{"formula": "In4Mo2Sc", "sg": "#139", "xc": "SCAN", "remark": "doubtful: it includes the strain energy of another functional's geometry", "energy of formation [eV per atom]": -0.05}
{"formula": "In2Ir", "sg": "#140", "xc": "PET-MAD-S 1.6 (machine-learned potential)", "energy of formation [eV per atom]": -0.22}